First-principles data

crystal & system & functional & remark & result \\
\hline
amorphous InGaZnO4 of low density (5.53 g/cm³) & O atom (bonded to 1 In and 2 Zn; 3.25 Å from the defect) at interstitial H (charge -1; as a hydroxyl; nearest metals Zn at 2.5 Å, Zn at 2.5 Å, In at 2.6 Å, Ga at 2.7 Å and Ga at 2.9 Å) & r²SCAN & such values missed their lab check; a learned potential made the glass; metals trap two of the electrons, and in HSE06 such forms are almost never as stable as charge +1 & ¹⁷O QCC (C_Q) 3.08 MHz; electric field gradient asymmetry parameter 0.19 \\
gaseous GeF3(NH2)⁺ & doublet, cation of: aminotrifluorogermane & ωB97X-D3(BJ) & - & germanium–fluorine distance (centre to ligand) 1.676 Å; Ge-N internuclear distance 1.958 Å; smallest fluorine–germanium–fluorine angle 115 °; max. bond angle F-Ge-F 116 °; F–Ge–N interatomic angle 102 ° \\
loss of one H atom from adsorbed HCOOH to the Mo(110) surface, leaving COOH* and H*, at a fluorine precoverage of 7.1 atoms per nm² & slab cell with a surface area of 1.12 nm² & optB88-vdW//rev-vdW-DF2 & the same calculation in rev-vdW-DF2 missed its lab check on clean surfaces' barriers; the layer rearranges into a higher form than its reference, and a lower one may exist; the barrier may be too high, as the path starts above the reactants' lowest state & intrinsic activation energy of the surface step, from the adsorbed reactant 0.59 eV \\
α-cristobalite SiO2(101) with 4.9 single silanols per nm² & N atom (in C4H15HfN2O3Si; bonded to 2 C and Si) of the adsorbed product of the step Hf-O-H* + SiH(NMe2)3 → Hf-O-SiH(NMe2)2* + HNMe2 (earlier: HfCl4 binds at O-H and loses Cl as HCl, then H2O replaces the grafted group's Cl with OH, releasing HCl (three times)), coverage 0.61 per nm² & r2SCAN on r2SCAN+rVV10 geometries & the product may have lower forms & ground-state QTAIM charge of N -1.58 e; atoms-in-molecules (AIM) charge on N with the core vacancy present and its charge counted -1.35 e; Bader electrons gained by the adsorbate upon core-hole creation (overestimates the charge transfer) 0.08 \\
am-HfO$_{2}$ with a surface OH concentration of 6.7 per nm² & surface Hf atom (bonded to 6 O, and to N of the adsorbate; 1.4 Å below the adsorbate-free surface's top heavy atom) beside intact adsorbed Hf(NMe2)4, adsorbed at an areal density of 0.84/nm² & r2SCAN ΔSCF on r2SCAN+rVV10 geometries & its lab check passed, but had no case like this; one small patch, and a learned potential made the glass; its calibration, in a metal, may not carry over; at best metastable, as a reacted form is lower; a bond of the surface opens; less sure for a transition metal in a compound & Hf 4f7/2 binding energy (referenced to the vacuum level of the adsorbate-free surface, calibrated to one measured line) 21.09 eV \\
bond scission in adsorbed CH$_{2}$N yielding CH$_{2}$* + N* on the Si/Ti-terminated (131) plane of the C54 polymorph of TiSi$_{2}$ (Miller indices for a < b < c) & - & optB88-vdW//rev-vdW-DF2 & not checked against measurements & reaction energy relative to isolated adsorbed species, without coadsorbate interactions -0.58 eV \\
uncovered (0001) face of ruthenium & O atom (in C8H10ORu; bonded to C, and to Ru of the surface) of reacted RuCpEt(CO)2 (split into C8H10ORu (on Ru) and CO (on Ru)), adsorbed at an areal density of 0.99/nm² & PBEsol ΔSCF on r2SCAN+rVV10 geometries & its lab check passed, but had no case like this; other products may be lower & O 1s core-electron binding energy (CEBE) from E$_{F}$ on a scale anchored to one measured line 531.46 eV \\
(111)-oriented CoSi$_{2}$ with a bare surface ending in the atomic planes Si, Co, Si & C atom (bonded to O, and to Co of the surface) of intact adsorbed CO, adsorbed at an areal density of 0.91/nm² & RPBE ΔSCF on r2SCAN+rVV10 geometries & not checked against measurements & C 1s XPS chemical shift referenced to C bonded to O in the free CO molecule after addition of the adsorbate-free surface's work function -5.21 eV \\